Computed values

With r²SCAN on HSE06 geometries, we obtain for Si on Ga's site next to a vacancy of Ga in zinc-blende GaAs (F-43m) (charge -1, spin 1/2, about C1 symmetry, nucleus: As with 3 Ga at 2.45 Å, with the most spin) (remark: rough, as it's sensitive to the k-mesh) a C_Q(⁷⁵As) of 57.9 MHz.